Q: What does r²SCAN+rVV10 give for NaCaPaS4 (Imma)?
A: The mean Bader basin volume (Na) is 10.6 Å³, the mean Bader basin volume (Ca) is 13.4 Å³, the mean Bader basin volume (Pa) is 18.9 Å³ and the mean Bader basin volume (S) is 36.1 Å³.